{"compound": "Pm-3m HoMg(111) on P-3m1 SrZn2P2(0001)", "method": "r²SCAN+rVV10", "remark": "this method failed a lab check: work of separation", "W_sep [J/m^2]": 2.25}
{"compound": "orthorhombic InGaN2(100) [wurtzite (11-20)]/orthorhombic calcium stannate (010) junction", "method": "r²SCAN+rVV10", "W_sep [J/m^2]": 3.10, "d_min (film–substrate) [Å]": 2.10, "interfacial dipole [eV]": -0.329}